Computed values

Calculations on InZn3Au4Ca2 (P-4m2) with r²SCAN yield a real part of the dielectric function at 633 nm of -19 and an imaginary dielectric function ε_2(633 nm) of 12.
Calculations on Mo2WV (P4/mmm) with r²SCAN yield a real part of the dielectric function at 633 nm of -1.8 and an imaginary dielectric function ε_2(633 nm) of 27.
With r²SCAN, we obtain for Pd4AgS (C2/c) a real part of the dielectric function at 633 nm of -0.28 and an imaginary dielectric function ε_2(633 nm) of 19.
Calculations on NiPt2 (Cmcm) with r²SCAN yield a real part of the dielectric function at 633 nm of -20 and an imaginary dielectric function ε_2(633 nm) of 27.